formula	symmetry	system	functional	result
cubic diamond (C)	-	substitutional B next to substitutional O, charge -2, spin 1/2, about C1 symmetry, nucleus: C with 4 C at 1.53 to 1.55 Å, 2.33 Å from the atom with the most spin, the higher in isotropic coupling's size of 2 such	r²SCAN on HSE06 geometries	spin density integrated over the atom's Voronoi cell 0.036 electrons
monoclinic HfO2	P21/c	Ca on Hf's site next to N on O's site, charge 0, spin 1/2, on the O site with 3 Hf at a mean 2.08 Å, about C1 symmetry, nucleus: Hf with 7 O at 2.07 to 2.24 Å and 1 N at 2.28 Å, 2.28 Å from the atom with the most spin	HSE06	spin density integrated over the atom's Voronoi cell -0.009 electrons; atomic p spin population ρp (PAW sphere) -0.001 electrons; d-projected spin magnetization within the atom's PAW sphere -0.010 electrons